Computed values

## H interstitial near the nitrided SiO2/4H-SiC interface on the polar faces, in a-SiO2 at a distance of 1.1 Å from interface 1, where the 4H-SiC (0001) Si face meets nitrided SiO2, attached to 1 C when q = +2 and 1 Si when q = -1
HISS results
remark: one site in one model; includes a wider rearrangement of the stack; the same calculation in HSE06 missed its lab check
+2/+1 CTL referenced to the 4H-SiC VBM: 0.14 eV